| Compound | Symmetry | System | Method | Remark | Result |
|---|---|---|---|---|---|
| Ti3Ir4 intermetallic | #139 | - | PET-OMat-S (machine-learned potential) | - | formation enthalpy -0.49 eV per atom |
| rubidium zinc chromium fluoride (RbZnCrF6) | #149 | - | PET-OMat-S (machine-learned potential) | - | isotropic shear modulus μ (Hill approximation) 14.11 GPa; E_VRH 37.23 GPa; elastic modulus C11 71.68 GPa; elastic modulus C12 37.05 GPa; elastic modulus C13 19.92 GPa; elastic modulus C33 37.16 GPa |
| niobium vanadium chloride (NbVCl6) | #225 | - | LDA+U | - | calculated E_g 0.00 eV |
| Ti2CrIr2NiAl2 | #115 | - | DFT (PBEsol) | - | bulk modulus B_0 209 GPa |
| CaAu2Se2 | P-3m1 | - | DFT (r2SCAN) | - | calculated E_g 0.00 eV |
| tetragonal scheelite bismuth vanadate | #88 | ε_biax = -0.8% in the (001) plane | hybrid DFT (HSE06) | - | m_e* 1.04 m_e |
| strontium scandium oxide (Sr2Sc2O5) | #55 | under 6 GPa | DFT (PBEsol) | - | calculated E_g 2.91 eV |
| LaPd4Al3 | C2/m | +2% biaxial strain in the (0001) plane, other dimensions held | TM | - | calculated E_g 0.00 eV |
| palladium nickel silicide (PdNi7Si8) | #8 | ε_biax = +2% in the (010) plane | DFT (r2SCAN) | - | density of states within about 0.4 eV of the Fermi energy 0.294 states/eV per atom; ΔE vs. the undeformed cell 3.572 meV atom⁻¹; average in-plane stress (tensile positive) 1.863 GPa |
| NiCuAl4 | C2/m | - | DFT (PBEsol) | - | density of states within about 0.2 eV of the Fermi energy 0.414 states/eV per atom |
| LaNiO6Cl | #149 | - | mBEEF | not the ground state | largest local spin magnetic moment μ_spin 1.618 Bohr magnetons |
| zirconium tantalum vanadium oxide (ZrTaV2O6) | #146 | - | MACE-MPA-0 (machine-learned potential) | - | bulk modulus B_0 176 GPa |
| Pt4Rh2NiAl7 intermetallic | #12 | - | DFT (r2SCAN) | - | volume 13.8 Å3/atom |
| SrRuSn3 intermetallic | #107 | - | PET-OMat-S (machine-learned potential) | without LO-TO splitting | highest phonon wavenumber at q = 0 (without LO–TO splitting) 220 cm-1 |
| iron cobalt aluminum carbide (Fe2CoAlC) | #123 | under 6 GPa | DFT (PBEsol) | - | unit-cell parameter a 3.671 angstrom; lattice parameter c 3.660 angstrom; density 7.055 g cm⁻³; avg. NN distance r_NN 1.985 angstrom; minimum first-shell distance around Al 2.592 angstrom; maximum distance from Al to its first-shell neighbors 2.596 angstrom |
| CaN6 | Fddd | - | DFT (PBEsol) | - | volume 12.9 Å3/atom |